Computed values

r²SCAN predicts that Sr₂MgIrO₆ in I4/m, tetragonal has a crystal density of 6.62 g/cm3, an energy above the convex hull of competing phases of -73 meV per atom and an E_coh of 5.27 eV atom⁻¹. r²SCAN gives the (110) surface of Co3MoN4 in Pmn21 a specific surface energy of 1.23 J/m². r²SCAN+U gives GaV₂O₄ in I4₁/amd, tetragonal a N(EF) of 0.13 per eV per atom. r²SCAN predicts that Ti3BC2 in Cmcm has a shear modulus μ of 174.8 GPa and a Young's modulus of 420 GPa. r²SCAN gives NaGaAl₂As₂Se₂ in P-4m2, tetragonal a shear modulus μ of 14 GPa and a Young's modulus of 38 GPa. r²SCAN predicts that Hf3MoN6 in P1 has a magnetization M of 0.00 Bohr magnetons per atom. r²SCAN gives Sc₂ZrO₅ in P6₃/mmc, hexagonal a calculated smallest direct gap of 4.09 eV. r²SCAN+DMFT at 600 K with a fixed double counting, paramagnetic gives NiCoS₄ in P2₁/c, monoclinic (double counting: fixed, bands: r2scan, kelvin: 600) an energy gap from paramagnetic DMFT of 0.0 eV and a maximum single-axis long-lived local moment of the paramagnetic phase from DMFT of 0.55 μ_B. r²SCAN+rVV10 predicts that Ru2Ag3As5 in P21/c has a volume of 17.5 Å³ per atom. r²SCAN gives NbRuS₄ in C2/m, monoclinic a magnetization M of 0.00 Bohr magnetons per atom. r²SCAN+rVV10 gives Sc₂SbTe₅ in I4/mmm, tetragonal a crystal density of 6.05 g/cm3, an energy above the convex hull of competing phases of 283 meV per atom, an E_coh of 3.63 eV atom⁻¹ and a N(EF) of 0.67 per eV per atom. r²SCAN+rVV10 predicts that KCu₂Cl₄F in P-1, triclinic has a volume of 22.2 Å³ per atom. spin-polarised G0W0 from r²SCAN gives ZnFe₂Te₄ in I-4, tetragonal (start: r²SCAN) an energy of the lowest unoccupied d state above the CBM (G0W0 from r2SCAN) of 0.00 eV. r²SCAN+rVV10 predicts that Sn₂MoO₇ in P2₁/c, monoclinic has a formation energy from the elements of -1.98 eV atom⁻¹. GGA-PBEsol gives ZrFe₂Si₂ in I4/mmm, tetragonal a K0 of 198 GPa. r²SCAN+rVV10 predicts that Sc2SnO5 in Pbcn has a crystal density of 4.93 g/cm3, an energy above the convex hull of competing phases of 122 meV per atom and an E_coh of 6.32 eV atom⁻¹. r²SCAN predicts that Ba₂PI in R-3m, rhombohedral has a formation energy from the elements of -1.71 eV atom⁻¹. r²SCAN+rVV10 predicts that ordered SnTe₀.₅S₀.₅ in R-3m, rhombohedral has a crystal density of 5.95 g/cm3, an energy above the convex hull of competing phases of 70 meV per atom, an E_coh of 3.46 eV atom⁻¹ and a N(EF) of 0.01 per eV per atom. PBEsol+DMFT at 600 K with a fixed double counting predicts that CoPd₅Pb₄Se₄ in P2/m, monoclinic (double counting: fixed, bands: pbesol, kelvin: 600) has a percentage of magnetic-ion-derived states at the poorer edge of the DMFT gap Eg, reported as 0 if Eg is zero or set by a wide band of 0.00 %. r²SCAN predicts that FePd₅Si₃ in Amm2, orthorhombic has a formation energy from the elements of -0.55 eV atom⁻¹. r²SCAN gives V3Mn2Fe in Cmmm a shear modulus μ of 90 GPa and a Young's modulus of 208 GPa. r²SCAN predicts that TaNb₄Fe₄As₄(2 1 0) surface in I4/m, tetragonal has a specific surface energy of 1.76 J/m². r²SCAN gives InTa₃N₆ in P-31m, trigonal a crystal density of 9.11 g/cm3, an energy above the convex hull of competing phases of 339 meV per atom and an E_coh of 6.20 eV atom⁻¹. r²SCAN gives MnFe₃B₄ in Pm, monoclinic a formation energy from the elements of -0.30 eV atom⁻¹. r²SCAN predicts that Na₂NiAlO₄ in Imma, orthorhombic has a volume of 9.4 Å³ per atom. r²SCAN gives Y2Rh5AlB2 in P4/mbm a magnetization M of 0.00 Bohr magnetons per atom. r²SCAN predicts that Mn24Pd5 in C2 has a volume of 14.4 Å³ per atom. r²SCAN gives FeIr in R-3m a K0 of 254 GPa. r²SCAN gives CoGaAl in Cmmm, orthorhombic a volume of 14.2 Å³ per atom. AFQMC on cohesion (against r²SCAN) predicts that ordered Ge₀.₅Si₀.₅O₂ in I-4, tetragonal has an AFQMC correction to E_coh of 0.03 eV atom⁻¹. r²SCAN+rVV10 predicts that In2SbTe5 in C2/m has a crystal density of 5.55 g/cm3, an energy above the convex hull of competing phases of 61 meV per atom, an E_coh of 2.82 eV atom⁻¹ and a N(EF) of 0.07 per eV per atom. r²SCAN+rVV10 predicts that 2H α-indium sesquiselenide in P6₃mc, hexagonal has an energy release (−ΔE) on reactive uptake of O₂ of 4.11 eV per molecule and an O₂ mass uptake (step 1) of 10.3 %.